Compound & Space group & Functional & Calculated direct band gap [eV] \\
\hline
Sr2PI & R-3m & HSE06 hybrid DFT & 2.38 \\